Simulation summary

r2SCAN predicts that Ca2 Ga1 S5 Sc1 in Cmc2₁ has a distance between the nearest gallium and sulfur atoms of 2.21 Å, a distance between the nearest scandium and sulfur atoms of 2.48 Å and a distance between the nearest calcium and sulfur atoms of 2.83 Å.
r2SCAN gives D03 triiron aluminide an Im ε_inter at ħω = 0.5 eV of 9.8, an Im ε_inter at ħω = 0.75 eV of 9.7, an Im ε_inter at ħω = 1 eV of 15, an Im ε_inter at ħω = 1.25 eV of 17, an Im ε_inter at ħω = 1.5 eV of 17 and an Im ε_inter at ħω = 2 eV of 20.